Calculated properties

With DFT-r2SCAN, we obtain for monoclinic Ca2Pt3Ge2 (space group C2/m) a CIELAB lightness L* of 73, an a* coordinate in CIELAB color space of 4, a CIELAB b* (+ yellow, − blue) of 3 and a C* of 5.
Calculations on Rb2VF6 (space group Immm) with r2SCAN+U shifted to the HSE06 gap yield a refractive index na at 589 nm of 1.51, a refractive index along the b axis at 589 nm of 1.52 and a refractive index at 589 nm for light polarized along c of 1.50.
Calculations on rhombohedral Sr3IO6 (space group R-3) with DFT-r2SCAN yield a ΔHf of -2.1 eV per atom.
With r2SCAN+rVV10, we obtain for RbHgICl2 (space group Pmmn) a ⟨q_Bader⟩(Rb) of 0.86 e, a ⟨q_Bader⟩(Hg) of 0.69 e, a ⟨q_Bader⟩(I) of -0.31 e and a ⟨q_Bader⟩(Cl) of -0.62 e.
With r2SCAN+rVV10 shifted to the HSE06 gap, we obtain for orthorhombic Ba2CaSb2 (space group Ibam) a calculated onset energy in excess of the band gap Eg of 0.08 eV, an optical absorption edge at 10 μm⁻¹ (direct transitions only) of 2.21 eV, a direct contribution to the absorption coefficient at 589 nm of 8.0 per μm and a photovoltaic efficiency limit of a 0.5 μm film from direct optical transitions of 29.7 %.
With r2SCAN+rVV10, we obtain for the 121Sb Mössbauer spectrum of InSb3Te6 (space group P21/m) a site-averaged isomer shift δIS (rel. to InSb) of -5.60 mm/s.
With r2SCAN+rVV10 shifted to the HSE06 gap, we obtain for triclinic CsHfCl14 (space group P1) a RI at 589 nm (vibration direction 25° from b) of 1.65, a n at 589 nm along the indicatrix axis 38° from the crystallographic c axis of 2.04 and a refractive index at 589 nm for light polarized at 17° to a of 3.08.
Calculations on tetragonal GdPd2Si2 (space group I4/mmm) with DFT-r2SCAN (remark: metallic, and in good metals electrons carry most of the heat) yield a PBEsol Wiedemann-Franz electronic thermal conductivity κel at room temperature of 37 W m⁻¹ K⁻¹, a B/G of 2.32, a speed of sound (longitudinal) of 5.15 km/s, a transverse elastic wave velocity vt of 2.69 km/s, a vm of 3.01 km/s, a Debye temperature TD of 348 K and a κ_min of 0.88 W m⁻¹ K⁻¹.
With r2SCAN+rVV10, we obtain for orthorhombic SrGeSe2 (space group Pmc2_1) a ⟨q_Bader⟩(Sr) of 1.49 e, a ⟨q_Bader⟩(Ge) of 0.55 e and a ⟨q_Bader⟩(Se) of -1.02 e.
Calculations on orthorhombic SrMg7Al5 (space group Imm2) with DFT-r2SCAN yield a reflectivity (450 nm) of 79 %, a reflectivity (550 nm) of 78 %, a reflectivity (633 nm) of 79 % and a reflectivity (650 nm) of 79 %.
With DFT-r2SCAN, we obtain for rhombohedral ordered Mg0.5Zn0.5Se0.5S0.5 (space group R3m) a bulk modulus of 62 GPa.
With DFT-r2SCAN, we obtain for rhombohedral Mg2PtCu3 (space group R-3m) a CIELAB lightness L* of 84, an a* coordinate in CIELAB color space of 5, a CIELAB b* (+ yellow, − blue) of 5 and a C* of 7.